Computed values

According to rev-vdW-DF2, an isolated Zr adatom on single-layer WS2 (remark: the same calculation in r2SCAN+rVV10 missed its lab check on barriers; a closer site of lower spin may have been missed; the adatom is metastable, as it's lower once it enters or rearranges the surface) has a hopping diffusion barrier in the easiest direction of 0.588 eV.
According to RPBE, one Co atom adsorbed on the Rh(111) slab with an applied equibiaxial tensile strain of 1.5% (remark: not checked against measurements) has a hopping diffusion barrier in the easiest direction of 0.184 eV.